Crystal  Symmetry  System  expt.  Theory  Remark  Result
HfTa4MoSi4  P4/m  -  -  MACE-MPA-0 (machine-learned potential)  -  stiffness matrix element C44 158.4 GPa; νH 0.269; isotropic aggregate VP 5.633 km s⁻¹; vt (polycrystal) 3.166 km s⁻¹; ΘD (elastic) 421.3 K
Ga2NAs  R3m, #160  (0001) in-plane biaxial strain of +1.6%  -  PBEsol  -  volume 17.1 Å^3/atom
SnCaCl6  R-3, #148  lattice parameters set to CaTiCl6 values  -  PBEsol  -  G_Hill 14.28 GPa; VRH Young's modulus 37.05 GPa; stiffness matrix element C11 47.12 GPa; stiffness matrix element C12 17.11 GPa; stiffness matrix element C13 23.84 GPa
Be4Cd2Se3Te3  P3m1, #156  (0001) in-plane biaxial strain of +2.4%  -  PET-OMAD-S (machine-learned potential)  -  E_strained − E_unstrained 8.322 meV/atom; mean biaxial stress (tension positive) 2.325 GPa
HgCdTl4S4  P2/m, #10  lattice parameters set to Tl4CdHgSe4 values  -  r2SCAN  -  calculated E_gap 1.36 eV
CaSr3O4  Pm-3m, #221  -  -  TM  -  calculated lowest direct band-gap energy E_dir 3.185 eV
Ti10ON  P-1, #2  -  -  LDA  -  electronic density of states near the Fermi level (within about 0.4 eV) 0.940 states/eV per atom
BiPbIn  Pnma, #62  -  -  r2SCAN  -  calculated E_gap 0.00 eV
Pb3MgS3Se  R3m, #160  -  -  PET-MAD-S 1.6 (machine-learned potential)  -  G_Hill 27.83 GPa; VRH Young's modulus 72.01 GPa; stiffness matrix element C11 85.43 GPa; stiffness matrix element C12 39.48 GPa; stiffness matrix element C13 45.17 GPa; stiffness matrix element C33 95.66 GPa
copper cadmium tin selenide (Cu2CdSnSe4)  I-4, #82  lattice parameters set to Cu2ZnSnSe4 values  unstrained Cu2CdSnSe4 (stannite, I-42m): band gap 0.94 eV (300 K, direct, average or recommended value)  r2SCAN  doubtful: the gap is so narrow that the bands may be crossed or inverted  calculated E_gap 0.04 eV
Ti8MgPdZn2  I4/mmm  -  -  PBEsol  -  ΔEf -0.18 eV atom⁻¹
CoCaS2O8  C2/m, #12  +1% strain applied along the [100] axis  -  PBEsol  -  magnetization M 0.25 μB/atom
WZrN2  P-6, #174  -  -  MACE-MPA-0 (machine-learned potential)  without LO-TO splitting  highest Γ-point phonon frequency 470 1/cm
titanium orthosilicate (TiSiO4)  F-43m, #216  -  -  HSE06  -  volume 20.3 Å^3/atom
epsilon-bismuth(III) oxide  -  +2% strain applied along the [100] axis  unstrained Bi2O3 (α, monoclinic, P21/c): band gap 2.8 eV  HSE06  -  calculated E_gap 3.24 eV
C12H24N2S2  P-1, #2  -  -  HSE06+D3(BJ)  -  calculated E_gap 2.98 eV
TaNbN2  Cm  -  -  r2SCAN  -  min. N–1NN distance 1.962 Å; distance from nitrogen to the furthest atom in its first coordination sphere 2.142 Å
Zn2CdHgTeSe3  Pm, #6  -  -  SevenNet-0 (machine-learned potential)  -  G_Hill 13.84 GPa; VRH Young's modulus 37.53 GPa; νH 0.356; isotropic aggregate VP 3.232 km s⁻¹; vt (polycrystal) 1.529 km s⁻¹; ΘD (elastic) 168.0 K
TFE (C2F4)  P2_1/c, #14  under 2 GPa pressure  -  HSE06+D3  -  calculated E_gap 6.74 eV
PNO2F6  C2/m  -  -  HSE06+D3  -  volume 12.2 Å^3/atom
C24H15F6O8BiS8  P-1, #2  -  -  r²SCAN+rVV10  -  volume 11.1 Å^3/atom
chlorine (Cl)  Pbca, #61  under 6 GPa pressure  -  r²SCAN-L  -  hole effective mass (harmonic mean over directions) 1.960 mₑ
Cu2CaSrF8  I422, #97  -  -  PBEsol  -  highest spin magnetic moment among all atomic sites 0.705 μB
RhIn2  I4/mcm  -  -  r2SCAN  -  unit-cell parameter a 6.413 Å; length of lattice vector c 5.904 Å; density 9.098 g cm⁻³; mean NN distance 2.753 Å
Sn2PbBaO6  Pmm2, #25  -  -  TPSS  -  conduction-band effective mass 0.24 mₑ
Ti4Mn3Pd  P4/mmm  +1.6% uniaxial strain along [110]  -  TASK  doubtful  magnetization M 0.43 μB/atom
U4Te3O4  I4/mmm, #139  +1.5% strain applied along the [001] axis  -  r2SCAN  -  magnetization M 0.91 μB/atom
Ag3Cd  Pnma, #62  -  -  r2SCAN  -  volume 18.0 Å^3/atom
MgCu2Cl4  Aem2, #39  -  -  r²SCAN0  -  calculated lowest direct band-gap energy E_dir 3.872 eV
In8Sb2AsP3  Pm  -  -  r2SCAN  -  density 6.455 g cm⁻³; mean NN distance 2.795 Å; unit-cell parameter a 6.949 Å; unit-cell edge length b 4.019 Å; length of lattice vector c 12.47 Å; conventional-cell β 100.8 degrees
Zn2Rh4TiGe  P4/mmm, #123  (001) in-plane biaxial strain of -1%  -  r2SCAN  -  volume 13.5 Å^3/atom
Al3Co2Mn  P4/mmm, #123  -  -  r2SCAN  doubtful  orbital moment m_orb of the most strongly magnetic element 0.018 μB